{"compound": "gas-phase dissociative electron attachment e⁻ + Nb(NtBu)(OH) → Nb(OH)⁻ + NtBu", "method": "r2SCAN-D4//ωB97X-D3(BJ)", "remark": "not checked against measurements; a ground state's spin is unsure", "thermochemical threshold at 0 K [eV]": 4.66}
{"compound": "gas-phase dissociative electron attachment e⁻ + Ir(NMe2)2 → Ir(NMe2) + NMe2⁻", "method": "ωB97M-V//ωB97X-D3(BJ)", "remark": "not checked against measurements", "thermochemical threshold at 0 K [eV]": 2.82}
{"compound": "the gas-phase dissociative ionization e⁻ + AlMe(iPr) → AlMe + iPr⁺ + 2 e⁻", "method": "B2GP-PLYP-D3(BJ)//ωB97X-D3(BJ)", "remark": "not checked against measurements", "thermochemical threshold at 0 K [eV]": 8.75}
{"compound": "gas-phase dissociative electron attachment e⁻ + Sn(vinyl)3 → Sn(vinyl)2 + C2H3⁻", "method": "PBE0-D3(BJ)//ωB97X-D3(BJ)", "remark": "not checked against measurements", "thermochemical threshold at 0 K [eV]": 1.33}
{"compound": "gas-phase dissociative electron attachment e⁻ + Ti(SiH3)(OMe)3 → Ti(SiH3)(OMe)2⁻ + OCH3", "method": "B2GP-PLYP-D3(BJ)//ωB97X-D3(BJ)", "remark": "not checked against measurements", "thermochemical threshold at 0 K [eV]": 3.82}
{"compound": "the gas-phase dissociative electron attachment e⁻ + LaCl2(NEtMe) → LaCl2⁻ + NEtMe", "method": "B2GP-PLYP-D3(BJ)//ωB97X-D3(BJ)", "remark": "not checked against measurements", "thermochemical threshold at 0 K [eV]": 2.53}
{"compound": "appearance of Be⁺ from gas-phase BeI under electron impact (co-products: I + 2 e⁻)", "method": "r2SCAN-D4//ωB97X-D3(BJ)", "remark": "not checked against measurements", "thermochemical threshold at 0 K [eV]": 11.52}
{"compound": "gas-phase dissociative ionization e⁻ + SiMe2I → SiMeI + CH3⁺ + 2 e⁻", "method": "CCSD(T)//ωB97X-D3(BJ)", "remark": "not checked against measurements", "thermochemical threshold at 0 K [eV]": 12.17}
{"compound": "gas-phase dissociative electron attachment e⁻ + MeNO2 → NO2 + CH3⁻", "system": "parent molecule: nitromethane", "method": "r2SCAN-D4//ωB97X-D3(BJ)", "remark": "not checked against measurements", "thermochemical threshold at 0 K [eV]": 2.37}
{"compound": "formation of the SbO2⁺/F⁻ ion pair in electron collisions with free SbO2F molecules", "method": "CCSD(T)//ωB97X-D3(BJ)", "remark": "not checked against measurements; a ground state's spin is unsure", "thermochemical threshold at 0 K [eV]": 10.79}
{"compound": "the gas-phase ion-pair formation e⁻ + WCl2Br2 → WClBr2⁺ + Cl⁻ + e⁻", "method": "ωB97M-V//ωB97X-D3(BJ)", "remark": "not checked against measurements; a ground state's spin is unsure", "thermochemical threshold at 0 K [eV]": 8.40}
{"compound": "gas-phase dissociative ionization e⁻ + ZnH(vinyl) → ZnH + C2H3⁺ + 2 e⁻", "method": "CCSD(T)//ωB97X-D3(BJ)", "remark": "not checked against measurements", "thermochemical threshold at 0 K [eV]": 12.22}
{"compound": "the gas-phase dissociative electron attachment e⁻ + Si(NMe2)(OMe) → Si(NMe2)⁻ + OCH3", "method": "ωB97M-V//ωB97X-D3(BJ)", "remark": "not checked against measurements; a ground state's spin is unsure", "thermochemical threshold at 0 K [eV]": 4.55}
{"compound": "gas-phase ion-pair formation e⁻ + Bi(NMe2)2 → Bi(NMe2)⁺ + NMe2⁻ + e⁻", "method": "PBE0-D3(BJ)//ωB97X-D3(BJ)", "remark": "not checked against measurements", "thermochemical threshold at 0 K [eV]": 7.82}
{"compound": "the gas-phase dissociative electron attachment e⁻ + Se(NEtMe)(OH) → Se(NEtMe)⁻ + OH", "method": "r2SCAN-D4//ωB97X-D3(BJ)", "remark": "not checked against measurements", "thermochemical threshold at 0 K [eV]": 1.09}
{"compound": "gas-phase ion-pair process e⁻ + ZrCl3(NCO) → ZrCl3⁺ + NCO⁻ + e⁻", "method": "PBE0-D3(BJ)//ωB97X-D3(BJ)", "remark": "not checked against measurements", "thermochemical threshold at 0 K [eV]": 9.40}
{"compound": "gas-phase ion-pair formation e⁻ + (SiMe2OMe)2O → CH3OSi(CH3)OSi(CH3)2OCH3⁺ (rearranged) + CH3⁻ + e⁻", "system": "parent molecule: 1,3-dimethoxytetramethyldisiloxane", "method": "PBE0-D3(BJ)//ωB97X-D3(BJ)", "remark": "not checked against measurements", "thermochemical threshold at 0 K [eV]": 8.78}
{"compound": "H⁻ production by DEA to gas-phase P(O)H with PO as the neutral fragment", "method": "ωB97M-V//ωB97X-D3(BJ)", "remark": "not checked against measurements", "thermochemical threshold at 0 K [eV]": 2.05}
{"compound": "gas-phase ion-pair formation e⁻ + NiCpH → NiH⁺ + Cp⁻ + e⁻", "method": "PBE0-D3(BJ)//ωB97X-D3(BJ)", "remark": "not checked against measurements", "thermochemical threshold at 0 K [eV]": 9.58}
{"compound": "dissociative electron attachment to gas-phase SO(OH) producing SO⁻ and OH", "method": "CCSD(T)//ωB97X-D3(BJ)", "remark": "not checked against measurements", "thermochemical threshold at 0 K [eV]": 1.75}
{"compound": "gas-phase BH2⁺ production via e⁻ + BH2(SiH3) → BH2⁺ + SiH3 + 2e⁻", "method": "CCSD(T)//ωB97X-D3(BJ)", "remark": "not checked against measurements", "thermochemical threshold at 0 K [eV]": 11.86}
{"compound": "gas-phase dissociative electron attachment e⁻ + ScH(NHMe)2 → ScH(NHMe)⁻ + NHMe", "method": "CCSD(T)//ωB97X-D3(BJ)", "remark": "not checked against measurements; spin-contaminated", "thermochemical threshold at 0 K [eV]": 3.47}
{"compound": "the gas-phase dissociative electron attachment e⁻ + WCl5(NCO) → WCl4(NCO) + Cl⁻", "method": "r2SCAN-D4//ωB97X-D3(BJ)", "remark": "not checked against measurements", "thermochemical threshold at 0 K [eV]": -0.98}
{"compound": "gas-phase dissociative electron attachment e⁻ + SbCl2(NHMe) → SbCl(NHMe)⁻ + Cl", "method": "CCSD(T)//ωB97X-D3(BJ)", "remark": "not checked against measurements", "thermochemical threshold at 0 K [eV]": 1.95}
{"compound": "gas-phase dissociative ionization e⁻ + ZnEt(OSiMe3) → Zn(OSiMe3)⁺ (rearranged) + C2H5 + 2 e⁻", "method": "B2GP-PLYP-D3(BJ)//ωB97X-D3(BJ)", "remark": "not checked against measurements", "thermochemical threshold at 0 K [eV]": 8.99}
{"compound": "gas-phase dissociative ionization e⁻ + HfMeCl2 → HfCl2 + CH3⁺ + 2 e⁻", "method": "PBE0-D3(BJ)//ωB97X-D3(BJ)", "remark": "not checked against measurements", "thermochemical threshold at 0 K [eV]": 13.18}
{"compound": "gas-phase dissociative electron attachment e⁻ + CMe2 → CMe⁻ + CH3", "method": "PBE0-D3(BJ)//ωB97X-D3(BJ)", "remark": "not checked against measurements; a ground state's spin is unsure", "thermochemical threshold at 0 K [eV]": 2.92}
{"compound": "gas-phase dissociative ionization e⁻ + C5Me5 → C10H14 (SMILES C=C1C(C)=C(C)C(C)=C1C) + H⁺ + 2 e⁻", "system": "parent molecule: pentamethylcyclopentadienyl radical", "method": "ωB97M-V//ωB97X-D3(BJ)", "remark": "not checked against measurements", "thermochemical threshold at 0 K [eV]": 15.67}
{"compound": "formation of the BBrI⁺/Br⁻ ion pair in electron collisions with free BBr2I molecules", "method": "PBE0-D3(BJ)//ωB97X-D3(BJ)", "remark": "not checked against measurements", "thermochemical threshold at 0 K [eV]": 7.93}
{"compound": "dissociative ionization of gaseous AlCl(AsH3) by electron impact to give AlCl + AsH3⁺ + 2 e⁻", "method": "CCSD(T)//ωB97X-D3(BJ)", "remark": "not checked against measurements", "thermochemical threshold at 0 K [eV]": 9.73}
{"compound": "the gas-phase dissociative ionization e⁻ + SnCl3(NHtBu) → SnCl3⁺ + NHtBu + 2 e⁻", "method": "ωB97M-V//ωB97X-D3(BJ)", "remark": "not checked against measurements", "thermochemical threshold at 0 K [eV]": 11.56}
{"compound": "gas-phase electron-impact dissociative ionization GeF3Br + e⁻ → F⁺ + GeF2Br + 2e⁻", "method": "ωB97M-V//ωB97X-D3(BJ)", "remark": "not checked against measurements", "thermochemical threshold at 0 K [eV]": 22.54}